[DD-r2SCAN] monoclinic hafnia (P21/c, no. 14), H–vacancy complex (H_i–V_O), 3-coordinate O site, mean O–Hf bond length 2.08 Å, spin-only moments 0 μB (charge +3) and 1 μB (charge +2) (remark: one charge is never the lowest (negative U); the pair isn't bound at some charges; the host also self-traps holes; such barriers missed their lab check, and real ones can be far lower): classical barrier to hole trapping by the defect in charge state +2, from configuration-coordinate curves = 1.61 eV, Marcus barrier for hole capture in charge state +2 = 1.34 eV
[HSE06] gallium(III) nitride, N–Sc complex (N_i–Sc_Ga), net magnetization 1 μB (q = 0), 0 μB (q = -1) (remark: such barriers missed their lab check, and real ones can be far lower): classical electron capture barrier at charge 0 from the configuration coordinate diagram = 0.00 eV, Marcus barrier height for electron trapping at the defect with charge 0 = 0.00 eV, classical barrier to hole trapping by the defect in charge state -1, from configuration-coordinate curves = 1.40 eV, Marcus barrier for hole capture in charge state -1 = 0.59 eV
[HISS] InGaZnO4 (P2/m), Mg on Zn's site next to interstitial F, with its cations ordered, net spin 2 μB at charge +1 and 1 μB at charge 0, in a metastable form at charge 0 (remark: the same atoms are lower as another defect; the spin is unsure; from an extrapolated curve; such barriers missed their lab check, and real ones can be far lower): classical electron capture barrier at charge +1 from the configuration coordinate diagram = 0.66 eV, Marcus barrier height for electron trapping at the defect with charge +1 = 0.53 eV, classical barrier to hole trapping by the defect in charge state 0, from configuration-coordinate curves = 0.04 eV, Marcus barrier for hole capture in charge state 0 = 0.04 eV
[r²SCAN] α-aluminum oxide, Re-on-Al substitution (ReAl), net magnetization 1 μB (q = +3), 2 μB (q = +2) (remark: such barriers missed their lab check, and real ones can be far lower): classical barrier to hole trapping by the defect in charge state +2, from configuration-coordinate curves = 0.05 eV, Marcus barrier for hole capture in charge state +2 = 0.05 eV
[HSE06] monoclinic zirconium dioxide, Pt-on-Zr substitution (PtZr), net magnetization 2 μB (q = +2), 1 μB (q = +1) (remark: the same atoms are lower as another defect; the host also self-traps holes; such barriers missed their lab check, and real ones can be far lower): classical barrier to hole trapping by the defect in charge state +1, from configuration-coordinate curves = 0.08 eV
[DD-r2SCAN] beta-Ga2O3 (C2/m), interstitial H next to interstitial O, net spin 1 μB at charge 0 and 0 μB at charge -1, in a metastable form at charge 0 (remark: one charge is never the lowest (negative U); the carrier changes its orbital on the way; the host also self-traps holes; from an extrapolated curve; such barriers missed their lab check, and real ones can be far lower): classical barrier to hole trapping by the defect in charge state -1, from configuration-coordinate curves = 0.13 eV
[HISS] wurtzite ZnO (P63mc), Na on Zn's site next to a vacancy of O, net spin 0 μB at charge +1 and 1 μB at charge 0 (remark: one charge is never the lowest (negative U); from an extrapolated curve; such barriers missed their lab check, and real ones can be far lower): classical electron capture barrier at charge +1 from the configuration coordinate diagram = 0.12 eV, Marcus barrier height for electron trapping at the defect with charge +1 = 0.13 eV, Marcus barrier for hole capture in charge state 0 = 0.60 eV
[HSE06] rhombohedral perovskite LAO, Fe-on-Al substitution (FeAl), net magnetization 4 μB (q = +1), 5 μB (q = 0) (remark: the carrier changes its orbital on the way; such barriers missed their lab check, and real ones can be far lower): classical electron capture barrier at charge +1 from the configuration coordinate diagram = 1.52 eV, Marcus barrier height for electron trapping at the defect with charge +1 = 2.34 eV, Marcus barrier for hole capture in charge state 0 = 0.01 eV
[HSE06] silicon, Cl–Ge complex (Cl_i–Ge_Si), net magnetization 0 μB (q = +1), 1 μB (q = 0) (remark: the pair isn't bound at some charges; depends on the cell's size; from an extrapolated curve; such barriers missed their lab check, and real ones can be far lower): classical electron capture barrier at charge +1 from the configuration coordinate diagram = 0.03 eV
[HSE06] bixbyite yttria, N-on-O substitution (NO), net magnetization 0 μB (q = +1), 1 μB (q = 0) (remark: one charge is never the lowest (negative U); the spin is unsure; a lower electronic state was found; the carrier changes its orbital on the way; one vibration describes it poorly; the host also self-traps holes; such barriers missed their lab check, and real ones can be far lower): classical barrier to hole trapping by the defect in charge state 0, from configuration-coordinate curves = 0.15 eV
[DD-r2SCAN] aluminum nitride, nitrogen–aluminum divacancy (VN–VAl), net magnetization 1 μB (q = -1), 0 μB (q = -2) (remark: the carrier changes its orbital on the way; such barriers missed their lab check, and real ones can be far lower): classical electron capture barrier at charge -1 from the configuration coordinate diagram = 1.06 eV, Marcus barrier height for electron trapping at the defect with charge -1 = 1.25 eV, Marcus barrier for hole capture in charge state -2 = 0.90 eV
[HISS] rutile SnO2 (P42/mnm), In on Sn's site, net spin 2 μB at charge +1 and 1 μB at charge 0 (remark: such barriers missed their lab check, and real ones can be far lower): classical electron capture barrier at charge +1 from the configuration coordinate diagram = 0.48 eV, Marcus barrier height for electron trapping at the defect with charge +1 = 0.51 eV, classical barrier to hole trapping by the defect in charge state 0, from configuration-coordinate curves = 0.04 eV, Marcus barrier for hole capture in charge state 0 = 0.04 eV